{"formula": "InSiTe3", "sg": "#162", "xc": "HSE06+D3", "calculated direct band gap [eV]": 1.325}
{"formula": "GaBNP", "sg": "C2/m", "case": "sheet, 3 layers", "xc": "HISS+SOC", "calculated direct band gap [eV]": 3.374}
{"formula": "MgB2C2", "sg": "#58", "case": "(001) surface plane, 8.3 Å film", "xc": "PBEsol", "calculated direct band gap [eV]": 1.390}
{"formula": "KICl2", "sg": "C2/c", "case": "(001) surface, 4.3 Å film", "xc": "HSE06", "calculated direct band gap [eV]": 3.944}
{"formula": "Ca4GeS5", "case": "(100) slab, about 9 Å thick (on the ordered crystal's own axes), with Cd for the outermost Ca", "xc": "TM", "calculated direct band gap [eV]": 1.983}
{"formula": "lautite (CuAsS)", "sg": "Pnma", "xc": "HSE06", "remark": "doubtful", "calculated direct band gap [eV]": 0.967}
{"formula": "GaTeSiAs", "sg": "P3m1", "case": "sheet, 1 layer", "xc": "r²SCAN+D4", "remark": "doubtful", "calculated direct band gap [eV]": 1.541}
{"formula": "Cs2TiF4Cl2", "sg": "#12", "case": "(010) surface plane, 6.9 Å film", "xc": "HISS+SOC", "calculated direct band gap [eV]": 5.709}
{"formula": "CaBiO3", "sg": "#14", "case": "(010) surface plane, 6.0 Å film", "xc": "HISS", "calculated direct band gap [eV]": 2.834}
{"formula": "Hg5S2Se2Te", "sg": "#119", "case": "(100) surface plane, 8.7 Å film", "xc": "HSE06", "calculated direct band gap [eV]": 1.165}
{"formula": "BaCaHgBi2", "sg": "Cmc21", "case": "(010) surface, 9.3 Å film", "xc": "HISS+SOC", "calculated direct band gap [eV]": 0.188}
{"formula": "Ta2RuNiSn2", "sg": "#122", "xc": "HSE06", "calculated direct band gap [eV]": 0.982}
{"formula": "Cd3HgZnS5", "sg": "#160", "case": "(11-20) surface plane, 4.1 Å film", "xc": "HSE06", "calculated direct band gap [eV]": 2.895}
{"formula": "Ca2NH", "sg": "#227", "case": "(001) surface plane, 12.5 Å film", "xc": "PBEsol", "calculated direct band gap [eV]": 1.617}
{"formula": "Al2Te5", "sg": "#12", "xc": "HISS+SOC", "calculated direct band gap [eV]": 1.792}
{"formula": "HfZrS3Se", "sg": "C2/m", "case": "sheet, 5 layers", "xc": "r²SCAN+D3(BJ)", "calculated direct band gap [eV]": 1.119}
{"formula": "La2AuP2O", "sg": "#12", "case": "(110) surface plane, 4.0 Å film", "xc": "MS1", "calculated direct band gap [eV]": 1.633}
{"formula": "Mg2ZnTe3", "sg": "#9", "case": "(010) surface plane, 20.1 Å film", "xc": "HSE06", "calculated direct band gap [eV]": 2.956}
{"formula": "Ga6PAs5", "sg": "#8", "case": "(010) surface plane, 6.0 Å film", "xc": "GLLB-SC", "calculated direct band gap [eV]": 1.355}
{"formula": "Pb3Se2Te", "sg": "#164", "xc": "vdW-DF2", "calculated direct band gap [eV]": 0.579}
{"formula": "CuHgSI", "sg": "#33", "xc": "HISS", "calculated direct band gap [eV]": 2.236}
{"formula": "Sc3InGaN5", "sg": "#44", "xc": "r²SCAN+rVV10", "calculated direct band gap [eV]": 1.510}
{"formula": "InPS2Se2", "sg": "#5", "case": "(100) surface plane, 8.8 Å film", "xc": "HSE12s", "calculated direct band gap [eV]": 2.578}
{"formula": "ordered InP0.2As0.8", "sg": "#44", "xc": "HSE06", "calculated direct band gap [eV]": 0.578}